Calculated properties

The (0001) surface of LiNbO2 (P63/mmc) was studied in r²SCAN, where its surface formation energy equals 1.14 J m-2. Within r²SCAN, the (110) face of AgCdIn2V3O12 (C2/c, #15) (remark: may be polar) is found to have a surface formation energy of 1.07 J m-2.